First-principles data

At the band alignment (HSE06, as a correction to r²SCAN) level, the (0 0 1) face of aluminum tantalate (#12) shows a HSE06 barrier height min(Φ_e, Φ_h) from SiC (cubic) for the most stable surface orientation of 1.72 eV.